Formula; Space group; Method; V/N [Å^3/atom]
ZrInAl2; I-4m2; hybrid DFT (HSE06); 19
hexagonal dicobalt germanide; P6_3/mmc; WC; 11
Hg1 I4 In1 Sn1 Tl1; Cm; r2SCAN+SOC; 39
Au2Ga2Sn; P-3m1; SCAN+rVV10; 20